DFT results

Compound  Symmetry  System  Method  Remark  Result
TaSi2  P6222  free-standing 2.4 nm thick (0001) film, 11 atomic layers  PBEsol on rescaled r2SCAN geometries  this method missed its lab check on elements' work functions  work function Φ 4.26 eV
MoSi2  #139  freestanding [100]-oriented nanowire, 2.04 nm in diameter,, 78 atoms per unit cell, composition Mo26Si52  DFT (r2SCAN)  this method missed its lab check on elements' work functions; magnetic here, unlike the bulk, perhaps spuriously  work function Φ 4.55 eV
Nb3Al  #223  freestanding [111]-oriented nanowire, 0.45 nm in diameter,, 8 atoms per unit cell, composition Al2Nb6  DFT (r2SCAN)  this method missed its lab check on elements' work functions; partly reconstructed from the ideal cut; magnetic here, unlike the bulk, perhaps spuriously; counted from a Fermi level inside its gap  work function Φ 3.52 eV
Al-terminated NiAl(100) with an adlayer of CH3  -  A = 1.0 nm²  rev-vdW-DF2  -  Φ at 8.0 adsorbates per nm² 4.58 eV; average QTAIM (Bader) charge per adsorbate at 8.0 nm⁻² -0.71 e; Φ at 9.0 adsorbates per nm² 4.66 eV; average QTAIM (Bader) charge per adsorbate at 9.0 nm⁻² -0.70 e; Φ at 10.0 adsorbates per nm² 4.55 eV; average QTAIM (Bader) charge per adsorbate at 10.0 nm⁻² -0.71 e
Ni2Si  #62  unsupported (010) film with a thickness of 0.74 nm, made, thickness of 4 atomic planes  DFT (r2SCAN)  this method missed its lab check on elements' work functions  work function Φ 5.01 eV
Ti  #194  unsupported (0001) film with a thickness of 3.94 nm, made, thickness of 17 atomic planes  DFT (r2SCAN)  this method missed its lab check on elements' work functions; magnetic here, unlike the bulk, perhaps spuriously  work function Φ 3.89 eV
Mo3Si  #223  freestanding [110]-oriented nanowire, 0.64 nm in diameter,, 15 atoms per unit cell, composition Mo11Si4  PBEsol on rescaled r2SCAN geometries  this method missed its lab check on elements' work functions  work function Φ 3.78 eV
WSi2  #139  unsupported (110) film with a thickness of 4.09 nm, made, thickness of 18 atomic planes  RPBE on rescaled r2SCAN geometries  this method missed its lab check on elements' work functions  work function Φ 4.15 eV
an adlayer of atomic Zr on Al-terminated D023-ZrAl3(110)  -  1.47 nm² cell  rev-vdW-DF2  -  Φ at 0.7 adsorbates per nm² 3.79 eV; average QTAIM (Bader) charge per adsorbate at 0.7 nm⁻² 0.57 e; Φ at 9.5 adsorbates per nm² 3.95 eV; average QTAIM (Bader) charge per adsorbate at 9.5 nm⁻² 0.36 e; Φ at 10.9 adsorbates per nm² 3.91 eV; average QTAIM (Bader) charge per adsorbate at 10.9 nm⁻² 0.30 e
initially bare ZrN(100), after replacing 4.8 N per nm² by 3 F each  -  cell area 0.84 nm²  r2SCAN+rVV10  a rebuilt layer, which a real surface needn't reach; its electronic state is in doubt  Φ 4.65 eV; ΔΦ relative to the unmodified surface 2.36 eV
clean Cu(100) surface after uptake of 11.8 F atoms/nm²  -  cell area 1.01 nm²  r2SCAN+rVV10  a rebuilt layer, which a real surface needn't reach; this method missed its lab check on level shifts  Φ 6.58 eV; ΔΦ relative to the unmodified surface 1.98 eV
clean Ir(100) surface after uptake of 6.8 S atoms/nm²  -  cell area 1.18 nm²  rev-vdW-DF2//r2SCAN+rVV10  r2SCAN+rVV10 missed its lab check on level shifts  Φ 5.03 eV; ΔΦ relative to the unmodified surface -0.78 eV
an adlayer of CH3O on Co/Si-terminated CoSi2(110)  -  1.21 nm² cell  rev-vdW-DF2  -  Φ at 6.6 adsorbates per nm² 2.59 eV; average QTAIM (Bader) charge per adsorbate at 6.6 nm⁻² -0.85 e; Φ at 8.2 adsorbates per nm² 2.36 eV; average QTAIM (Bader) charge per adsorbate at 8.2 nm⁻² -0.84 e; Φ at 9.9 adsorbates per nm² 3.07 eV; average QTAIM (Bader) charge per adsorbate at 9.9 nm⁻² -0.78 e
N-covered RuAl(110) surface with Al/Ru termination (atomic N adlayer)  -  A = 1.01 nm²  rev-vdW-DF2  the surface itself rearranges  Φ at 11.8 adsorbates per nm² 4.50 eV; average QTAIM (Bader) charge per adsorbate at 11.8 nm⁻² -1.62 e
clean Ag(111) surface after uptake of 10.4 H atoms/nm²  -  cell area 0.86 nm²  RPBE//r2SCAN+rVV10  r2SCAN+rVV10 missed its lab check on level shifts  Φ 4.63 eV; ΔΦ relative to the unmodified surface 0.37 eV
CoSi  P213  free-standing 0.76 nm thick (111) film, 12 atomic layers, unlike faces with the top one Co-terminated and cut 0.71 Å above the next Si layer, with 3 F atoms/nm² adsorbed in an ordered layer on the top face  DFT (r2SCAN)  this method missed its lab check on elements' work functions; magnetic here, unlike the bulk, perhaps spuriously  work function Φ averaged over both faces 5.12 eV
TaP  #109  unsupported (001) film with a thickness of 1.14 nm, made, asymmetric slab of 8 atomic layers, ordered O adlayer (9 atoms/nm²) on the Ta-terminated top surface  RPBE on rescaled r2SCAN geometries  this method missed its lab check on elements' work functions  work function Φ averaged over both faces 5.22 eV
Pt2Al3  #164  unsupported (01-12) film with a thickness of 0.42 nm, made, thickness of 6 atomic planes  PBEsol on rescaled r2SCAN geometries  this method missed its lab check on elements' work functions  work function Φ 4.67 eV
a rearranged form of bare C54-TiSi2(001), after adsorbing 3.8 N per nm²  -  1.57 nm² cell  r2SCAN+rVV10  a rebuilt layer, which a real surface needn't reach  Φ 4.62 eV; ΔΦ relative to the unmodified surface 0.11 eV
an adlayer of vtms on Al/Cu-terminated η2-CuAl(001) (axes b < c < a)  -  1.48 nm² cell, vtms: vinyltrimethylsilane, SiC5H12  rev-vdW-DF2  a forced packing, past saturation  Φ at 4.1 adsorbates per nm² 4.33 eV; average QTAIM (Bader) charge per adsorbate at 4.1 nm⁻² -1.12 e
ZrSi2  #63  freestanding [001]-oriented nanowire, 0.84 nm in diameter,, 12 atoms per unit cell, composition Zr4Si8  RPBE on rescaled r2SCAN geometries  this method missed its lab check on elements' work functions  work function Φ 3.86 eV
PtAl  P213  free-standing 2.1 nm diameter [100] nanowire, 116 atoms per repeat, as Al58Pt58  RPBE on rescaled r2SCAN geometries  this method missed its lab check on elements' work functions  work function Φ 4.57 eV
AuAl2  #225  unsupported (110) film with a thickness of 0.42 nm, made, thickness of 2 atomic planes  DFT (r2SCAN)  this method missed its lab check on elements' work functions  work function Φ 4.53 eV
initially bare Au(100), after adsorbing 23.8 H per nm²  -  1.34 nm² cell  r2SCAN+rVV10  a rebuilt layer, which a real surface needn't reach; this method missed its lab check on level shifts  Φ 5.01 eV; ΔΦ relative to the unmodified surface -0.11 eV